First-principles data

## N substituting for O, with H added, near the a-Al2O3/a-InGaZnO4 interface, in the amorphous InGaZnO4, 6.6 Å away from interface 2
HISS results
remark: one site in one model; a metastable level in HSE06; the glass itself may hold the carrier; the passivant doesn't stay bonded at the defect; includes a wider rearrangement of the stack; an unsure charge correction; the same calculation in HSE06 missed its lab check
transition level above valence band of amorphous InGaZnO4 (+4/+3): 2.93 eV

## diffusion of N toward the bulk at the Al/Ru-terminated RuAl(110) surface, N coverage 1.3 atoms/nm², from the most stable surface site to the most stable subsurface site up to 2.15 Å deep
r2SCAN+rVV10 + harmonic transition-state theory on rescaled rev-vdW-DF2 geometries and vibrations results
remark: not checked against measurements; the slab may have a lower magnetic state
log10 of the rate constant in s⁻¹ (200 °C): -4.8
log10 of the rate constant in s⁻¹ (300 °C): -1.8
log10 of the rate constant in s⁻¹ (400 °C): 0.4

## bare Si(100), with buckled dimers (p(2×2)), surface Si atom (bonded to 3 Si, and to Si of the adsorbate; 0.4 Å below the adsorbate-free surface's top heavy atom) beside intact adsorbed SiH2(NEt2)2, coverage 0.42 per nm²
r2SCAN on r2SCAN+rVV10 geometries results
remark: partly dissociated, with a bond stretched by over 18%; at best metastable, as a reacted form is lower
Bader charge of Si (ground state): -0.11 e
Bader charge of Si (with the core hole, counting its charge): -1.46 e

## monoclinic ZrO2 in P21/c, C on O's site next to Hf on Zr's site, charge -1, spin 1/2, on the O site with 4 Zr at a mean 2.21 Å, about C1 symmetry, nucleus: Zr with 6 O at 2.05 to 2.31 Å and 1 C at 2.27 Å, 2.27 Å from the atom with the most spin
r2SCAN on HSE06 geometries results
remark: this charge is never the stable one; the isotropic part lacks core polarization; in a test radical the isotropic part was over 25% off the all-electron value
axial ⁹¹Zr hyperfine coupling b (A∥ = a + 2b): -18.5 MHz

## gas-phase ligand exchange between AlF3 and GeH4 to form AlHF2 and GeH3F
PBE0-D3(BJ)//ωB97X-D3(BJ) results
remark: not checked against measurements
reaction enthalpy at 298 K: 110.1 kJ/mol

## 4H-SiC in P63mc, (Ge_Si + Ge_Si) complex, 4H polytype, charge 0, on the Si site with 4 C at 1.89 to 1.90 Å, atom: Ge with 4 C at 1.95 to 1.97 Å, part of the defect
r2SCAN ΔSCF results
remark: such values missed their lab check
core-level Ge 2p binding-energy shift (relative to Ge on Si's site at charge 0): -0.03 eV
initial-state part of the Ge 2p shift (relative to Ge on Si's site at charge 0): -0.04 eV
final-state (screening) part of the Ge 2p shift (relative to Ge on Si's site at charge 0): 0.01 eV

## Ta2C in P-3m1, V_C–O complex, O coordinated by 6 Ta, vacancy formation energy included, O referenced to O2 gas and removed C to elemental C
RPBE on rescaled r2SCAN geometries results
remark: not checked against measurements
solution energy (without zero-point energy): -0.74 eV
solution energy (with zero-point energy from r2SCAN): -0.71 eV

## wurtzite GaN (0001) slab model (space group P63mc, 6 cation layers, no substrate), 2×2 surface unit cell, area 35 Å², 1 Cl⁻ added to the positively charged face and an equal number of H⁺ to the negatively charged face
r2SCAN+rVV10 results
remark: not checked against measurements; unsure, as the film's gap is nearly or fully closed in r2SCAN+rVV10; without spin, though a triplet is lower in r2SCAN+rVV10; it may have no barrier to the lower form; sensitive to the arrangement of H; only metastable
vacuum level at the polarization's positive face minus that at its negative face: -0.91 eV